{"compound": "MgLaNO (100)", "space_group": "No. 29", "system": "14.2 Å thick film", "method": "vdW-DF3-opt1", "remark": "doubtful: it includes the strain energy of another functional's geometry", "surface formation energy [J m-2]": 0.96}
{"compound": "IrPd2AgO6", "space_group": "No. 146", "method": "PBEsol", "E_form [eV per atom]": -0.41}
{"compound": "TaWMo4Al2", "space_group": "No. 166", "system": "Hf_Ta, substituted fraction x = 1/4", "method": "MS-PBEl", "remark": "doubtful: it includes the strain energy of another functional's geometry", "substitution energy [eV]": 0.44}
{"compound": "SrIrZn2", "space_group": "No. 194", "system": "Li_Zn, substituted fraction x = 1/16", "method": "LDA", "remark": "doubtful: it includes the strain energy of another functional's geometry", "substitution energy [eV]": 0.36}